Computed values

Compound  Theory  Remark  ETS − EIS, with the adsorbed reactant as initial state [eV]
the reaction Mo(HCl)NCl2* → MoNCl2* + HCl* on Mo/N-terminated β-Mo2N(001)  RPBE//rev-vdW-DF2  a bond is so stretched that an adsorbate may be little more than its pieces  0.00
surface reaction CH2CCH(a) → CHCCH(a) + H(a) on the N termination of ε-TaN(10-11)  rev-vdW-DF2  this method missed its lab check  1.70